Calculated properties

KZnAs (space group P6$_3$/mmc) | r²SCAN+rVV10 | K-site V$_{zz}$ -1.35 ×10²¹ V/m² | EFG asymmetry parameter η at the K site 0.00 | K NQCC (absolute value) 1.96 MHz | highest nuclear quadrupole resonance frequency of potassium 0.982 MHz | Zn-site V$_{zz}$ 12.7 ×10²¹ V/m² | EFG asymmetry parameter η at the Zn site 0.00
Y$_3$MoO$_6$ (space group R$\bar{3}$) | r²SCAN+U | effective mass of electrons in the (001) plane 0.56 m_e | electron effective mass along the c axis 0.51 m_e
Na$_2$Pb$_3$ThSe$_6$ (space group C2/m) | r²SCAN shifted to the HSE06 gap + spin-orbit coupling | long-wavelength index of refraction 2.99 | optical dielectric constant 8.95 | optical constant n at 589 nm 3.53 | Δn (long-wavelength limit) 0.125 | birefringence at 589 nm 0.154 | direct-transition absorption onset at α = 1 × 10⁴ cm⁻¹ 1.95 eV
C$_{22}$H$_{16}$N$_2$O$_2$ (space group P$\bar{1}$) | r²SCAN+rVV10 | elastic constant C$_{24}$ -1.5 GPa | elastic constant C$_{25}$ -0.8 GPa | elastic constant C$_{26}$ 15.6 GPa | elastic constant C$_{34}$ -3.6 GPa | elastic constant C$_{35}$ 14.9 GPa | elastic constant C$_{36}$ -1.0 GPa